Relaxed structures from a DFT study of Ta on Si's site at the Frank partial of interstitial type in Si (Fd-3m)

They can include metastable forms and reference structures, such as a clean host or a free molecule. Learned potentials proposed many of the starting structures, and made any amorphous part.

The defect in the dipole's cell (Si623Ta, charge +1), relaxed in r2SCAN:
624
Lattice="20.0514 -20.3168 -0.0005 20.2121 20.3168 -0.0013 0 0 15.3992" pbc="T T T"
Si 25.357 -12.401 0.014
Si 25.373 -10.059 0.046
Si 18.656 -9.753 0.017
Si 14.127 -9.148 0.006
Si 20.906 -9.008 0.032
Si 14.143 -6.759 0.041
Si 25.57 6.798 0.027
Si 18.803 9.017 0.03
Si 21.05 9.77 0.01
Si 14.327 10.042 0.048
Si 14.342 12.384 0.014
Si 27.659 -9.539 0.085
Si 27.655 -7.159 0.091
Si 20.933 -6.657 0.065
Si 29.92 -6.591 0.093
Si 23.215 -5.973 0.078
Si 16.379 -5.892 0.061
Si 29.978 -4.199 0.103
Si 23.263 -3.595 0.108
Si 16.393 -3.513 0.108
Si 25.562 -2.911 0.116
Si 11.804 -2.808 0.117
Si 18.674 -2.736 0.112
Ta 30.385 -0.205 0.095
Si 21.051 2.751 0.107
Si 27.945 2.911 0.085
Si 23.33 3.534 0.092
Si 16.459 3.6 0.125
Si 23.339 5.916 0.05
Si 16.501 5.974 0.087
Si 9.778 6.552 0.121
Si 18.78 6.666 0.065
Si 12.044 7.132 0.106
Si 12.042 9.512 0.085
Si 25.595 -0.49 0.175
Si 18.727 -0.365 0.174
Si 21.007 0.379 0.164
Si 14.171 2.891 0.155
Si 9.757 4.157 0.169
Si 27.835 0.396 0.271
Si 14.18 0.471 0.269
Si 11.915 -0.295 0.423
Si 8.288 -1.334 1.474
Si 31.489 1.566 1.522
Si 5.999 -1.135 1.602
Si 33.703 -1.117 1.704
Si 5.938 1.126 1.659
Si 33.734 1.154 1.684
Si 3.826 1.954 1.748
Si 22.069 18.35 1.74
Si 19.722 -19.147 1.764
Si 6.385 -4.76 1.842
Si 8.503 -3.628 1.841
Si 35.819 -1.954 1.768
Si 37.786 1.983 1.753
Si 22.127 16.009 1.838
Si 19.919 19.158 1.764
Si 24.113 -16.065 1.873
Si 17.559 -15.991 1.852
Si 19.755 -15.202 1.864
Si 26.442 -13.258 1.938
Si 13.109 -13.145 1.882
Si 19.757 -12.87 1.902
Si 15.29 -12.198 1.898
Si 21.992 -12.145 1.918
Si 15.289 -9.847 1.929
Si 10.816 -9.555 1.897
Si 17.518 -9.003 1.946
Si 10.861 -7.179 1.89
Si 33.357 -4.781 1.926
Si 35.638 -4.258 1.879
Si 31.236 3.821 1.885
Si 6.359 4.734 1.897
Si 33.36 4.86 1.861
Si 28.847 7.241 1.895
Si 22.2 9.033 1.937
Si 28.892 9.617 1.894
Si 24.427 9.895 1.918
Si 17.708 12.15 1.916
Si 24.433 12.252 1.885
Si 19.941 12.882 1.895
Si 26.615 13.231 1.866
Si 19.935 15.213 1.857
Si 28.743 -10.452 2.016
Si 22.017 -9.808 1.954
Si 24.294 -9.185 1.973
Si 31.005 -7.509 2.015
Si 24.319 -6.82 2.001
Si 17.533 -6.644 1.982
Si 26.603 -6.213 2.02
Si 12.985 -6.022 1.97
Si 19.797 -5.875 1.994
Si 26.651 -3.802 2.039
Si 12.973 -3.588 2.031
Si 19.833 -3.512 2.029
Si 22.127 -2.785 2.037
Si 15.237 -2.733 2.04
Si 24.5 2.754 2.015
Si 19.896 3.529 2.028
Si 26.75 3.632 2.009
Si 19.924 5.893 1.992
Si 26.733 6.071 1.955
Si 13.111 6.2 2.034
Si 22.186 6.671 1.972
Si 15.393 6.818 2.009
Si 8.695 7.486 2.031
Si 15.415 9.18 1.976
Si 17.689 9.814 1.953
Si 10.958 10.429 2.013
Si 13.262 13.219 1.952
Si 28.945 -3.197 2.06
Si 22.184 -0.41 2.075
Si 17.584 0.421 2.105
Si 24.476 0.354 2.104
Si 17.606 2.797 2.051
Si 10.792 3.152 2.129
Si 13.073 3.794 2.071
Si 15.314 -0.34 2.165
Si 28.911 -0.738 2.32
Si 10.871 0.716 2.424
Si 8.814 -0.065 3.337
Si 30.925 0.162 3.321
Si 5.019 -1.924 3.55
Si 32.523 -1.578 3.63
Si 7.134 1.595 3.582
Si 34.681 1.962 3.623
Si 20.735 -18.343 3.698
Si 2.862 -1.159 3.657
Si 36.825 -1.142 3.689
Si 2.823 1.155 3.674
Si 36.822 1.174 3.69
Si 18.912 18.352 3.696
Si 20.827 -16.001 3.786
Si 23.045 -15.266 3.802
Si 16.481 -15.214 3.786
Si 23.079 -12.952 3.841
Si 16.442 -12.892 3.821
Si 18.654 -12.091 3.832
Si 11.963 -10.207 3.825
Si 9.711 -6.529 3.805
Si 5.179 -4.212 3.758
Si 9.728 -4.14 3.789
Si 32.259 -3.877 3.819
Si 7.441 3.878 3.819
Si 29.981 4.229 3.819
Si 34.527 4.254 3.782
Si 29.993 6.609 3.82
Si 32.135 7.75 3.81
Si 25.586 9.191 3.846
Si 27.743 10.265 3.82
Si 21.053 12.111 3.824
Si 27.786 12.628 3.797
Si 23.264 12.923 3.806
Si 16.619 12.95 3.841
Si 23.224 15.245 3.768
Si 16.652 15.265 3.807
Si 18.863 16.009 3.782
Si 25.359 -12.397 3.864
Si 25.377 -10.054 3.896
Si 18.66 -9.75 3.868
Si 27.662 -9.53 3.936
Si 14.127 -9.149 3.858
Si 20.909 -9.005 3.883
Si 27.661 -7.147 3.946
Si 14.143 -6.759 3.892
Si 20.936 -6.654 3.916
Si 23.217 -5.968 3.93
Si 16.38 -5.891 3.911
Si 27.932 2.866 3.936
Si 23.335 3.531 3.937
Si 23.341 5.914 3.898
Si 16.502 5.975 3.936
Si 18.78 6.667 3.914
Si 25.571 6.797 3.88
Si 18.803 9.018 3.88
Si 12.042 9.513 3.936
Si 21.051 9.77 3.86
Si 14.328 10.036 3.904
Si 14.345 12.376 3.875
Si 29.923 -6.57 3.951
Si 29.952 -4.17 3.992
Si 23.27 -3.591 3.958
Si 16.395 -3.513 3.956
Si 25.564 -2.887 3.975
Si 11.803 -2.808 3.967
Si 18.677 -2.736 3.958
Si 18.74 -0.365 4.013
Si 21.028 0.378 3.997
Si 21.056 2.75 3.952
Si 14.171 2.89 4.004
Si 16.459 3.6 3.973
Si 9.756 4.157 4.02
Si 9.778 6.552 3.971
Si 12.043 7.132 3.956
Si 25.597 -0.462 4.059
Si 14.179 0.471 4.117
Si 27.874 0.342 4.197
Si 11.915 -0.295 4.271
Si 8.284 -1.334 5.324
Si 31.382 1.384 5.38
Si 5.995 -1.134 5.454
Si 5.929 1.126 5.514
Si 33.669 1.159 5.503
Si 19.737 -19.147 5.63
Si 35.829 -1.946 5.615
Si 33.721 -1.103 5.558
Si 3.813 1.953 5.607
Si 37.806 1.985 5.63
Si 22.069 18.35 5.594
Si 19.919 19.158 5.621
Si 24.112 -16.066 5.725
Si 17.564 -15.989 5.707
Si 19.758 -15.201 5.717
Si 13.09 -13.185 5.731
Si 15.274 -12.218 5.748
Si 10.815 -9.557 5.749
Si 10.861 -7.18 5.74
Si 6.384 -4.76 5.694
Si 33.335 -4.737 5.749
Si 35.627 -4.248 5.724
Si 8.502 -3.628 5.691
Si 31.205 3.683 5.712
Si 6.358 4.735 5.747
Si 33.321 4.807 5.711
Si 28.89 9.616 5.747
Si 24.433 12.252 5.735
Si 19.941 12.882 5.747
Si 26.615 13.231 5.719
Si 19.937 15.214 5.711
Si 22.129 16.009 5.69
Si 26.441 -13.257 5.788
Si 19.758 -12.87 5.754
Si 21.993 -12.145 5.769
Si 15.282 -9.862 5.779
Si 22.016 -9.809 5.805
Si 24.292 -9.185 5.823
Si 17.511 -9.011 5.795
Si 17.529 -6.65 5.831
Si 12.985 -6.023 5.82
Si 19.793 -5.879 5.844
Si 19.925 5.891 5.84
Si 26.73 6.06 5.806
Si 22.187 6.669 5.82
Si 28.842 7.241 5.752
Si 22.201 9.032 5.787
Si 15.417 9.177 5.829
Si 17.69 9.813 5.803
Si 24.427 9.895 5.769
Si 17.709 12.149 5.768
Si 13.255 13.251 5.788
Si 28.743 -10.45 5.865
Si 31.005 -7.503 5.866
Si 24.316 -6.822 5.852
Si 26.596 -6.208 5.872
Si 26.639 -3.799 5.897
Si 12.974 -3.588 5.881
Si 19.83 -3.515 5.878
Si 28.915 -3.156 5.943
Si 22.121 -2.787 5.885
Si 15.238 -2.734 5.888
Si 22.163 -0.41 5.929
Si 17.587 0.42 5.945
Si 17.607 2.795 5.898
Si 24.489 2.752 5.869
Si 19.896 3.528 5.874
Si 26.745 3.619 5.858
Si 13.074 3.793 5.92
Si 13.112 6.199 5.883
Si 15.394 6.816 5.86
Si 8.695 7.488 5.88
Si 10.958 10.434 5.862
Si 15.316 -0.34 6.009
Si 24.44 0.354 5.962
Si 10.793 3.151 5.978
Si 28.852 -0.713 6.216
Si 10.875 0.715 6.273
Si 8.818 -0.065 7.184
Si 30.856 0.08 7.231
Si 5.015 -1.922 7.402
Si 7.141 1.596 7.428
Si 32.526 -1.582 7.478
Si 2.856 -1.158 7.513
Si 36.814 -1.141 7.547
Si 2.812 1.155 7.538
Si 36.773 1.173 7.534
Si 34.617 1.948 7.468
Si 20.72 -18.345 7.573
Si 20.825 -16.003 7.639
Si 16.467 -15.223 7.636
Si 5.178 -4.21 7.609
Si 9.729 -4.141 7.638
Si 34.51 4.242 7.63
Si 27.788 12.625 7.65
Si 23.224 15.245 7.62
Si 18.856 16.012 7.63
Si 18.903 18.355 7.552
Si 23.043 -15.267 7.653
Si 23.077 -12.954 7.692
Si 16.433 -12.901 7.67
Si 25.357 -12.399 7.714
Si 18.646 -12.097 7.682
Si 11.961 -10.22 7.673
Si 25.375 -10.056 7.746
Si 18.654 -9.756 7.717
Si 14.123 -9.156 7.707
Si 20.903 -9.011 7.732
Si 14.141 -6.765 7.741
Si 9.711 -6.53 7.655
Si 32.253 -3.876 7.669
Si 7.442 3.879 7.668
Si 29.97 4.183 7.651
Si 23.337 5.914 7.749
Si 29.995 6.574 7.66
Si 25.569 6.796 7.728
Si 32.129 7.733 7.658
Si 18.804 9.016 7.73
Si 25.586 9.188 7.696
Si 21.051 9.769 7.71
Si 14.326 10.048 7.748
Si 27.745 10.26 7.674
Si 21.053 12.111 7.674
Si 14.339 12.393 7.714
Si 23.264 12.924 7.657
Si 16.616 12.955 7.689
Si 16.643 15.27 7.652
Si 27.66 -9.53 7.785
Si 27.658 -7.149 7.794
Si 20.929 -6.66 7.766
Si 29.921 -6.569 7.801
Si 23.208 -5.974 7.779
Si 16.377 -5.895 7.76
Si 29.943 -4.172 7.835
Si 23.253 -3.598 7.81
Si 16.392 -3.516 7.806
Si 25.539 -2.89 7.828
Si 11.805 -2.808 7.816
Si 18.673 -2.738 7.807
Si 21 0.377 7.845
Si 21.048 2.75 7.802
Si 27.907 2.835 7.793
Si 23.325 3.533 7.787
Si 16.461 3.596 7.823
Si 16.504 5.971 7.786
Si 9.779 6.553 7.82
Si 18.782 6.665 7.764
Si 12.044 7.132 7.803
Si 12.043 9.513 7.783
Si 25.535 -0.467 7.926
Si 18.723 -0.367 7.862
Si 14.172 2.889 7.853
Si 9.757 4.157 7.868
Si 14.184 0.47 7.965
Si 11.919 -0.296 8.12
Si 27.792 0.31 8.053
Si 8.289 -1.334 9.172
Si 6 -1.134 9.302
Si 31.341 1.345 9.254
Si 33.699 -1.105 9.424
Si 5.943 1.127 9.361
Si 33.629 1.156 9.377
Si 22.057 18.353 9.448
Si 19.678 -19.146 9.493
Si 6.385 -4.758 9.543
Si 8.504 -3.627 9.54
Si 35.809 -1.942 9.476
Si 3.832 1.954 9.452
Si 37.724 1.974 9.501
Si 22.124 16.011 9.539
Si 19.904 19.159 9.479
Si 24.114 -16.064 9.574
Si 17.548 -15.999 9.558
Si 19.747 -15.208 9.567
Si 26.442 -13.258 9.638
Si 13.084 -13.2 9.581
Si 19.749 -12.876 9.604
Si 15.266 -12.226 9.597
Si 21.986 -12.15 9.619
Si 15.277 -9.869 9.629
Si 10.814 -9.564 9.597
Si 17.506 -9.016 9.645
Si 10.861 -7.185 9.589
Si 33.332 -4.738 9.596
Si 35.623 -4.247 9.573
Si 31.19 3.654 9.551
Si 6.36 4.735 9.597
Si 33.306 4.79 9.561
Si 28.853 7.213 9.6
Si 22.2 9.032 9.637
Si 28.895 9.596 9.596
Si 24.426 9.894 9.617
Si 17.707 12.151 9.616
Si 24.433 12.251 9.585
Si 19.939 12.883 9.596
Si 26.614 13.234 9.567
Si 13.254 13.25 9.638
Si 19.933 15.216 9.558
Si 28.743 -10.452 9.713
Si 22.011 -9.815 9.654
Si 24.287 -9.191 9.672
Si 31.006 -7.513 9.708
Si 24.309 -6.828 9.7
Si 17.524 -6.655 9.681
Si 26.59 -6.215 9.719
Si 12.984 -6.026 9.669
Si 19.786 -5.884 9.693
Si 26.627 -3.808 9.74
Si 12.974 -3.59 9.73
Si 19.82 -3.521 9.729
Si 22.107 -2.792 9.737
Si 15.237 -2.735 9.739
Si 24.473 2.75 9.72
Si 19.895 3.527 9.727
Si 26.729 3.621 9.701
Si 19.924 5.891 9.691
Si 26.727 6.057 9.655
Si 13.113 6.198 9.732
Si 22.186 6.669 9.672
Si 15.394 6.816 9.706
Si 8.696 7.486 9.729
Si 15.416 9.178 9.671
Si 17.689 9.814 9.652
Si 10.959 10.427 9.709
Si 28.903 -3.166 9.784
Si 22.117 -0.415 9.779
Si 17.586 0.419 9.801
Si 24.371 0.352 9.804
Si 17.606 2.795 9.75
Si 10.794 3.151 9.827
Si 13.075 3.793 9.769
Si 15.315 -0.341 9.863
Si 28.834 -0.72 10.042
Si 10.877 0.715 10.122
Si 8.821 -0.067 11.034
Si 5.021 -1.923 11.249
Si 30.796 0.099 11.163
Si 32.478 -1.576 11.338
Si 7.145 1.595 11.279
Si 20.734 -18.345 11.398
Si 2.864 -1.159 11.357
Si 36.787 -1.142 11.412
Si 2.823 1.154 11.373
Si 36.678 1.171 11.422
Si 34.483 1.918 11.397
Si 18.883 18.358 11.409
Si 20.825 -16.004 11.485
Si 23.043 -15.267 11.501
Si 16.454 -15.235 11.486
Si 23.076 -12.955 11.54
Si 16.424 -12.91 11.52
Si 18.639 -12.104 11.531
Si 11.962 -10.221 11.522
Si 9.711 -6.529 11.502
Si 5.178 -4.211 11.458
Si 9.729 -4.14 11.487
Si 32.251 -3.878 11.518
Si 7.444 3.879 11.518
Si 29.99 4.15 11.51
Si 34.493 4.223 11.483
Si 30.006 6.552 11.517
Si 32.129 7.731 11.507
Si 25.585 9.189 11.545
Si 27.744 10.262 11.515
Si 21.052 12.111 11.523
Si 27.788 12.626 11.494
Si 23.263 12.923 11.505
Si 16.616 12.955 11.539
Si 23.223 15.245 11.467
Si 16.643 15.27 11.499
Si 18.854 16.013 11.479
Si 25.356 -12.401 11.563
Si 25.373 -10.059 11.594
Si 18.649 -9.762 11.567
Si 27.658 -9.538 11.633
Si 14.123 -9.157 11.556
Si 20.898 -9.016 11.582
Si 27.656 -7.158 11.638
Si 14.141 -6.766 11.591
Si 20.923 -6.666 11.615
Si 29.921 -6.592 11.643
Si 23.202 -5.983 11.628
Si 16.376 -5.896 11.611
Si 27.898 2.838 11.629
Si 23.325 3.534 11.642
Si 23.337 5.915 11.601
Si 16.502 5.974 11.635
Si 18.78 6.665 11.614
Si 25.569 6.797 11.576
Si 18.803 9.017 11.579
Si 12.043 9.51 11.632
Si 21.05 9.77 11.559
Si 14.328 10.038 11.593
Si 14.342 12.379 11.556
Si 29.945 -4.202 11.658
Si 23.245 -3.608 11.659
Si 16.391 -3.516 11.657
Si 25.53 -2.908 11.672
Si 11.805 -2.808 11.666
Si 18.671 -2.738 11.66
Si 25.464 -0.489 11.745
Si 18.722 -0.367 11.722
Si 20.999 0.378 11.71
Si 21.048 2.75 11.657
Si 14.171 2.891 11.704
Si 16.46 3.599 11.673
Si 9.758 4.157 11.718
Si 9.779 6.552 11.669
Si 12.044 7.13 11.653
Si 27.679 0.32 11.804
Si 14.183 0.471 11.817
Si 11.918 -0.295 11.971
Si 8.29 -1.335 13.022
Si 6.002 -1.134 13.15
Si 5.94 1.126 13.208
Si 19.717 -19.149 13.316
Si 35.761 -1.937 13.333
Si 33.632 -1.105 13.294
Si 33.411 1.155 13.319
Si 3.828 1.954 13.296
Si 37.778 1.978 13.307
Si 22.069 18.349 13.292
Si 19.919 19.157 13.318
Si 24.114 -16.065 13.423
Si 17.556 -15.996 13.402
Si 19.751 -15.205 13.414
Si 13.079 -13.198 13.432
Si 15.264 -12.226 13.447
Si 10.815 -9.558 13.443
Si 10.86 -7.181 13.437
Si 6.385 -4.76 13.391
Si 33.347 -4.775 13.424
Si 35.624 -4.248 13.42
Si 8.504 -3.629 13.389
Si 31.037 1.222 13.404
Si 31.199 3.598 13.42
Si 6.359 4.734 13.446
Si 33.296 4.789 13.41
Si 28.85 7.232 13.435
Si 28.893 9.611 13.438
Si 24.433 12.252 13.433
Si 19.94 12.882 13.444
Si 26.615 13.231 13.415
Si 19.933 15.214 13.406
Si 22.126 16.008 13.387
Si 26.441 -13.259 13.487
Si 19.753 -12.874 13.451
Si 21.988 -12.149 13.467
Si 15.278 -9.867 13.478
Si 22.012 -9.814 13.503
Si 24.288 -9.193 13.521
Si 17.507 -9.015 13.495
Si 24.31 -6.83 13.548
Si 17.526 -6.653 13.532
Si 12.984 -6.023 13.519
Si 19.789 -5.882 13.544
Si 26.743 3.628 13.546
Si 19.924 5.892 13.542
Si 26.731 6.066 13.504
Si 22.185 6.671 13.522
Si 22.2 9.033 13.487
Si 15.415 9.18 13.523
Si 17.689 9.813 13.501
Si 24.426 9.895 13.467
Si 17.707 12.149 13.464
Si 13.257 13.224 13.478
Si 28.742 -10.455 13.563
Si 31.005 -7.519 13.557
Si 26.592 -6.227 13.565
Si 26.635 -3.822 13.584
Si 12.973 -3.588 13.581
Si 19.823 -3.519 13.581
Si 28.921 -3.199 13.598
Si 22.113 -2.79 13.589
Si 15.236 -2.734 13.59
Si 28.883 -0.715 13.599
Si 22.138 -0.413 13.645
Si 17.605 2.796 13.601
Si 24.486 2.754 13.573
Si 19.894 3.529 13.579
Si 13.074 3.793 13.62
Si 13.112 6.199 13.583
Si 15.393 6.818 13.558
Si 8.694 7.484 13.579
Si 10.958 10.422 13.559
Si 15.313 -0.34 13.715
Si 17.583 0.421 13.656
Si 24.405 0.355 13.665
Si 10.793 3.151 13.678
Si 10.875 0.716 13.972
Si 8.819 -0.066 14.884
Si 5.022 -1.924 15.098
Si 7.142 1.595 15.128
Si 34.611 1.948 15.142
Si 20.737 -18.344 15.243
Si 32.461 -1.7 15.217
Si 2.865 -1.159 15.205
Si 36.81 -1.148 15.238
Si 2.825 1.154 15.221
Si 36.771 1.167 15.218
Si 18.902 18.353 15.244
Si 20.826 -16.003 15.334
Si 16.469 -15.221 15.331
Si 5.179 -4.212 15.307
Si 9.728 -4.141 15.337
Si 30.012 4.235 15.347
Si 34.512 4.244 15.318
Si 27.788 12.626 15.344
Si 23.224 15.244 15.317
Si 16.644 15.267 15.347
Si 18.857 16.009 15.328
Si 23.044 -15.267 15.35
Si 23.077 -12.954 15.389
Si 16.436 -12.897 15.366
Si 18.649 -12.095 15.379
Si 11.964 -10.204 15.371
Si 9.711 -6.53 15.353
Si 32.306 -3.987 15.381
Si 7.443 3.878 15.368
Si 30.002 6.612 15.359
Si 32.137 7.754 15.357
Si 25.586 9.191 15.394
Si 27.745 10.262 15.365
Si 21.053 12.111 15.372
Si 23.264 12.923 15.355
Si 16.617 12.952 15.387
